Simulation summary

Calculations on TaNbCr2B4 (Cm) with MACE-MPA-0 (machine-learned potential) yield a Voigt–Reuss–Hill shear modulus of 172.1 GPa, a VRH Young's modulus of 430.0 GPa, a highest Γ-point phonon frequency of the simulation cell of 736.1 1/cm, an alloy formation enthalpy from the Amm2 parent compounds NbCrB2 and TaCrB2 of -0.911 meV/atom, a Poisson's ratio (Hill) of 0.249 and an isotropic aggregate VP of 7.679 km s⁻¹.

With EAM (force field), we obtain for MoNiTi2 (P4/mmm) a Voigt–Reuss–Hill shear modulus of 59.96 GPa, a VRH Young's modulus of 157.3 GPa, an elastic constant C11 of 199.7 GPa, an elastic constant C12 of 112.6 GPa, an elastic constant C13 of 117.6 GPa and an elastic constant C33 of 164.9 GPa.

With HSE06 hybrid DFT, we obtain for MgO2Sr (P3121) a Voigt–Reuss–Hill shear modulus of 42.73 GPa, a VRH Young's modulus of 111.4 GPa, an elastic constant C11 of 159.9 GPa, an elastic constant C12 of 77.50 GPa, an elastic constant C13 of 57.41 GPa and an elastic constant C33 of 147.6 GPa.

Calculations on HgS3Zn2 (R3m) with Stillinger-Weber (force field) yield a Voigt–Reuss–Hill shear modulus of 27.00 GPa, a VRH Young's modulus of 73.32 GPa, an elastic constant C11 of 128.2 GPa, an elastic constant C12 of 66.88 GPa, an elastic constant C13 of 64.10 GPa and an elastic constant C33 of 126.7 GPa.